Calculated properties

## amorphous SiO2 with 4.1 OH per nm², band of the symmetric C-H stretch of CH3 bonded to N (one mode per cell) at the reacting site after the step O-H* + (O)2Hf(NEtMe)2* → (O)3Hf(NEtMe)* + HNEtMe (earlier: Hf(NEtMe)4 binds at O-H and loses NEtMe as HNEtMe, then the grafted group loses NEtMe as HNEtMe to another O-H), 1.5 nm² cell
PBEsol results
remark: not checked against measurements; one small patch, and a learned potential made the glass; the product may have lower forms; rough, from few k-points
IR band intensity per simulation cell (sum over both field directions parallel to the surface): 27 km/mol

## otherwise H-covered Si(110), band of the Si-H stretch of SiH bonded to Ge and two Si (2 modes per cell) at the reacting site after the step Si2H6(g) → Si2H5* + H* (at two bonded surface atoms (bare Si and bare Ge)), 1.3 nm² cell
r2SCAN+rVV10 results
remark: not checked against measurements; the product may have lower forms
integrated IR absorption intensity per cell, polarised along the surface normal: 8.6 km/mol